{"compound": "triclinic Pd2BiO4", "space_group": "P-1, triclinic", "system": "Pb substituting for Pd (Pb_Pd) (site 3 of 4), sublattice concentration 1/8", "method": "DFT (LDA)", "density of electronic states g(E) within roughly 0.4 eV on either side of the Fermi level [states/eV per atom]": 0.200}
{"compound": "rhombohedral Ta8CuN9", "space_group": "R3m, rhombohedral", "system": "dopants close together", "method": "r2SCAN+SOC", "density of electronic states g(E) within roughly 0.4 eV on either side of the Fermi level [states/eV per atom]": 0.243, "E(pair) − E(isolated defects) [eV]": -1.077}
{"compound": "orthorhombic Co2NiAgAl4", "space_group": "Cmmm, orthorhombic", "method": "TM", "density of electronic states g(E) within roughly 0.4 eV on either side of the Fermi level [states/eV per atom]": 0.478}
{"compound": "HfZrTi2N4", "space_group": "P4/mmm", "system": "Ge substituting for Ti, 1 in 8", "method": "optB88-vdW", "density of electronic states g(E) within roughly 0.4 eV on either side of the Fermi level [states/eV per atom]": 0.415}
{"compound": "hexagonal Hf4SbAs2P", "space_group": "P-6m2, hexagonal", "system": "Bi substituting for Sb (Bi_Sb), sublattice concentration 1/4", "method": "hybrid DFT (HSE06)", "density of electronic states g(E) within roughly 0.4 eV on either side of the Fermi level [states/eV per atom]": 0.226}
{"compound": "tetragonal TiTa2Sb", "space_group": "P4_2/mmc, tetragonal", "system": "Hf substituting for Ti (Hf_Ti), sublattice concentration 1/8", "method": "DFT (r2SCAN)", "density of electronic states g(E) within roughly 0.4 eV on either side of the Fermi level [states/eV per atom]": 0.938}
{"compound": "tetragonal Sr2Pd3InSn4", "space_group": "P-4m2, tetragonal", "system": "neutral vacant Sn site (Vac_Sn) (site 1 of 3), periodic cell with 30 atoms", "method": "hybrid DFT (HSE06)", "density of electronic states g(E) within roughly 0.4 eV on either side of the Fermi level [states/eV per atom]": 0.401}
{"compound": "Pt2S2SeTe", "space_group": "P3m1", "system": "neutral S vacancy (site 4 of 4), 36-atom cell", "method": "rVV10", "density of electronic states g(E) within roughly 0.4 eV on either side of the Fermi level [states/eV per atom]": 0.283}
{"compound": "orthorhombic La4GaSn3", "space_group": "Pmm2, orthorhombic", "system": "Pb substituting for Sn (Pb_Sn) (site 2 of 3), sublattice concentration 1/12", "method": "WC", "density of electronic states g(E) within roughly 0.4 eV on either side of the Fermi level [states/eV per atom]": 0.857}
{"compound": "trigonal In5AlN4As2", "space_group": "P3m1, trigonal", "system": "Pb substituting for In (Pb_In) (site 1 of 5), sublattice concentration 1/15", "method": "DFT (LDA)", "density of electronic states g(E) within roughly 0.4 eV on either side of the Fermi level [states/eV per atom]": 0.168}
{"compound": "Cu3AsSe4", "space_group": "I-42m", "method": "HISS", "density of electronic states g(E) within roughly 0.4 eV on either side of the Fermi level [states/eV per atom]": 0.007}
{"compound": "tetragonal FePd6Al", "space_group": "P4/mmm, tetragonal", "system": "neutral vacant Fe site (Vac_Fe), periodic cell with 32 atoms", "method": "DFT (r2SCAN)", "density of electronic states g(E) within roughly 0.4 eV on either side of the Fermi level [states/eV per atom]": 0.765, "spin polarisation in the vicinity of the Fermi level [%]": -15.88, "net spin magnetic moment per cell [Bohr magnetons]": 14.62, "largest on-site spin moment [Bohr magnetons]": 3.604}